Task: estimate the r2SCAN meta-GGA result for the (10-10) facet of intermetallic Nb3W2Mo4 [P-3m1, No. 164].
Answer: surface energy 3.19 J/m2

Task: estimate the r2SCAN meta-GGA result for the (114) facet of ZnGeAsP [I2_12_12_1, No. 24] (remark: may be polar).
Answer: surface energy 0.90 J/m2

Q: What does r2SCAN+rVV10 give for the (001) facet of SbAsS3 [Pnma, No. 62]?
A: The surface energy is 0.19 J/m2.

Task: estimate the r2SCAN meta-GGA result for the (111) facet of intermetallic Hg4In3 [P-1, No. 2].
Answer: surface energy 0.29 J/m2

Task: estimate the r2SCAN+rVV10 result for the (112) facet of La2MgSb4 (lanthanum magnesium antimonide) [P-4m2, No. 115].
Answer: surface energy 0.83 J/m2

Task: estimate the r2SCAN meta-GGA result for the (021) facet of monazite-type strontium selenate.
Answer: surface energy 0.45 J/m2

Task: estimate the r2SCAN meta-GGA result for the (103) facet of HZO (HfZrO4) [P-4m2, No. 115].
Answer: surface energy 1.44 J/m2

Task: estimate the r2SCAN+rVV10 result for the (102) facet of MgZnSn2As4 (magnesium zinc tin arsenide) [I-4, No. 82].
Answer: surface energy 0.81 J/m2

Q: What does r2SCAN meta-GGA give for the (21-31) facet of intermetallic NdMgGa [P-62m, No. 189]?
A: The surface energy is 1.16 J/m2.

Q: What does r2SCAN meta-GGA give for the (100) surface of YAG (Y3Al5O12) [Ia-3d]?
A: The surface energy is 1.78 J/m2.

Task: estimate the r2SCAN meta-GGA result for the (001) facet of intermetallic PdCd6 [Cmcm, No. 63].
Answer: surface energy 0.73 J/m2

Q: What does r2SCAN+U give for the (211) facet of dysprosium orthoferrite (DyFeO3) [Pm-3m, No. 221]?
A: The surface energy is 0.15 J/m2.